DFT results

SiO* on Ru(10-15) | rev-vdW-DF2 (remark: this method missed its lab check) | ΔE_ads (negative for stable adsorption) -4.18 eV | formation energy (gas-phase references: H2O, SiH4, H2) -2.87 eV